First-principles data

## LiBeBi (P63mc)
r2SCAN meta-GGA results
calculated E_gap: 0.95 eV

## Zn3SeTe2 (Cc)
mTASK results
calculated E_gap: 2.73 eV

## MgZrIrIn (F-43m)
r²SCANh results
calculated E_gap: 1.29 eV

## ordered HgS0.5Te0.5 (P-4m2)
DFT-LDA results
calculated E_gap: 0.00 eV

## Ca6InGaO2 (Fm-3m)
HSE06 hybrid DFT results
calculated E_gap: 0.00 eV

## K2HfTeO6 (Fm-3m)
r2SCAN meta-GGA results
calculated E_gap: 3.23 eV

## B1 HfN, -0.8% uniaxial strain along [111]
vdW-DF3-opt1 results
calculated E_gap: 0.00 eV
lab value: unstrained HfN (Fm-3m): band gap = 0 eV (a metal, no gap)

## RbScS2 (R-3m), on the lattice of RbYS2
WC results
calculated E_gap: 1.92 eV

## Al2ZnGeN4 (I-4)
HSE06 hybrid DFT results
calculated E_gap: 4.11 eV

## Ir3Cu (R-3m)
HSE06 hybrid DFT results
calculated E_gap: 0.00 eV

## γ-TiCu (P4/nmm)
HSE06 hybrid DFT results
calculated E_gap: 0.00 eV

## MgTlAs (P4/nmm)
MVS results
calculated E_gap: 0.16 eV